{"compound": "Al1 Fe5", "space_group": "No. 65", "method": "r²SCAN", "DOS(EF) [per eV per atom]": 0.53}
{"compound": "Hf4Ni4Si7", "space_group": "I4/mmm", "method": "r²SCAN", "DOS(EF) [per eV per atom]": 0.40}